Computed values

Q: What does r2SCAN+rVV10//rev-vdW-DF2 give for the reaction H2O* → OH* + H* on Ru(10-15) precovered with 13.3 O per nm² (1.35 nm² cell) (remark: not checked against measurements; the layer rearranges into a higher form than its reference, and a lower one may exist; the search may have missed a lower arrangement of the layer)?
A: The ΔEr (each adsorbed species calculated separately) is 1.16 eV.